Computed values

| compound | symmetry | case | functional | remark | result | measured |
|---|---|---|---|---|---|---|
| K2PbF2I4 | I4/mmm | - | LDA | - | calculated Eg (direct) 0.295 eV | - |
| tetragonal CHN | - | - | HSE06+D3 | - | a-axis length 4.425 Å; cell parameter along the c axis 4.251 Å; calculated density 1.079 g cm⁻³; mean nearest-neighbour (NN) spacing 1.105 Å; shortest C–X distance (X in the first shell) 1.083 Å; longest C bond length in the first coordination shell 1.149 Å | a = 4.63, c = 4.34 Å (phase I (tetragonal, high-temperature), diffraction) |
| SrZn₄Ge₃ | P4/mmm | - | PBEsol | - | calculated VBM–CBM gap 0.00 eV | - |
| CdH₂ | Pbcn | - | DD-r2SCANH | - | calculated VBM–CBM gap 1.98 eV | - |
| CuIn₃Sb₂Se₂ | P4̄m2 | - | r2SCAN | - | calculated density 5.660 g cm⁻³; mean nearest-neighbour (NN) spacing 2.651 Å; a-axis length 4.452 Å; cell parameter along the c axis 11.98 Å; mean bond length between the Se site and its 4 nearest neighbours 2.583 Å | - |
| Ir₃NiGa₂ | P3̄m1 | - | r2SCAN | - | volume 13.4 Å3/atom | - |
| MgAl₂SnO₆ | P3̄m1 | pressure: 3 GPa | HSE06+D3 | - | a-axis length 3.063 Å; cell parameter along the c axis 13.20 Å; calculated density 4.535 g cm⁻³; mean nearest-neighbour (NN) spacing 1.864 Å; shortest Mg–X distance (X in the first shell) 2.077 Å; longest Mg bond length in the first coordination shell 2.077 Å | - |
| purple plague (gold dialuminide) | - | -2% strain applied along the [110] axis | HSE06 | - | calculated VBM–CBM gap 0.00 eV | unstrained AuAl2 (Fm-3m): band gap 0 eV (a metal, no gap) |
| CHBr₃ | P6₃ | pressure: 3 GPa | rVV10 | doubtful | reciprocal of the direction-averaged inverse hole effective mass 0.916 m₀ | - |
| GaInBi₂ | Ama2 | - | PBEsol | - | volume 34.6 Å3/atom | - |
| Au2InGaSe2Te2 | C2 | - | HSE06 | - | calculated VBM–CBM gap 0.18 eV | - |
| H₈As₂ClF | F4̄3m | - | HSE06 | - | calculated VBM–CBM gap 6.18 eV | - |
| Y₄RuNi₃ | I4/mmm | biaxial ε∥ = -0.75%, (001) plane | r2SCAN | - | ε⊥ (normal to the (001) plane) 0.660 % | - |
| Zr₄Co₂NiZn | R3̄m | - | mBEEF | doubtful: it includes the strain energy of another functional's geometry | heat of formation -0.27 eV/atom | - |
| Ca₂AgBiS₄ | P2/m | - | optPBE-vdW | - | volume 23.4 Å3/atom | - |
| C₁₄H₁₀Cl₄FeO₂S₇ | P1̄ | pressure: 4 GPa | r2SCAN+D3(BJ)+SOC | - | net magnetization 0.13 μ_B/atom | - |
| Ca₃Sc₃Sn₂TaO₁₄ | P321 | - | HSE06 | - | calculated VBM–CBM gap 4.70 eV | - |
| InB₆As₃Sb₄ | R3m | - | MACE-MPA-0 (machine-learned potential) | - | heat of formation 0.26 eV/atom | - |
| Y₂AlSi | Amm2 | - | MS1 | - | volume 23.6 Å3/atom | - |
| Rb₂CdGeO₄ | I4̄ | - | PBEsol | - | lowest q = 0 optical phonon frequency ν_opt (minus sign if imaginary) 65.88 cm-1; mean high-frequency relative permittivity 3.383; directionally averaged long-wavelength refractive index 1.839; birefringence Δn (ne − no) -0.038 | - |
| Pb3SeTe2 | I4/mmm | at 3 GPa | PBEsol | - | calculated VBM–CBM gap 0.15 eV | - |
| Cs₂MnF₄ (cesium tetrafluoromanganate(II)) | I4/mmm | - | vdW-DF | - | largest atomic spin magnetic moment 4.654 μB | - |
| TiMn₂Fe₅ | I4/mmm | pressure: 5 GPa | r2SCAN | doubtful: it relaxed to a cell whose proportions differ from the given one's by over 8% | net magnetization 2.31 μ_B/atom | - |
| Y₄SiPTe₂ | Imma | - | PBEsol | - | density of states within about 0.4 eV of the Fermi energy 0.268 states/eV per atom; arithmetic mean of the Voigt and Reuss shear moduli 45.62 GPa; isotropic Young's modulus in the Voigt–Reuss–Hill (VRH) scheme 113.4 GPa; ν_VRH 0.242; longitudinal sound speed in the polycrystalline material 4.978 km s⁻¹; transverse sound velocity vt of the polycrystalline aggregate 2.903 km s⁻¹ | - |
| MgCd₂Te₃ | Cm | Cm-type ordering | HSE06 | - | calculated density 5.030 g cm⁻³; mean nearest-neighbour (NN) spacing 2.815 Å; a-axis length 7.997 Å; lattice constant b 13.85 Å; cell parameter along the c axis 7.990 Å; cell angle beta (conventional cell) 109.5 deg | - |
| BeAg2SnSe4 | I-42m | +1% biaxial strain in the (001) plane | r2SCAN | - | a-axis length 5.610 Å; cell parameter along the c axis 12.54 Å; calculated density 5.546 g cm⁻³; mean nearest-neighbour (NN) spacing 2.407 Å; shortest Sn–X distance (X in the first shell) 2.584 Å; longest Sn bond length in the first coordination shell 2.584 Å | - |
| Cd3Hg2S3Te2 | I-4m2 | +2.4% uniaxial strain along [001] | HSE06 | - | volume 29.5 Å3/atom | - |
| HfRuFeGe | F4̄3m | - | MACE-MPA-0 (machine-learned potential) | without LO-TO splitting | top zone-centre optical mode 210 cm-1 | - |
| MnFe₃Co | I4mm | - | r2SCAN | doubtful: the run may have ended in a false, metastable or unconverged electronic or spin state | cell parameter along the c axis 14.37 Å; calculated density 8.178 g cm⁻³; mean nearest-neighbour (NN) spacing 2.443 Å | - |
| C₂₀H₂₈Br₂O₄ | P2₁/c | - | PBEsol+D3(BJ) | doubtful: it includes the strain energy of another functional's geometry | heat of formation -0.25 eV/atom | - |
| Ti2TaAl | P4/mmm | - | r2SCAN | - | bulk modulus B0 132 GPa | - |
| Ba₃SSe₂ | Immm | - | HSE06 | - | heat of formation -2.29 eV/atom | - |